Task: estimate the VASP (LDA) result for the Cd recoil in GaAs under −2.5% strain.
Answer: displacement threshold energy 9.10 eV, threshold electron energy for displacement 348 keV, E$_{f}$(FP) 3.38 eV and return barrier 0.470 eV

Q: What does PBEsol Born-Oppenheimer dynamics give for the In recoil in InAs under −0.5% strain?
A: The displacement threshold energy is 7.61 eV.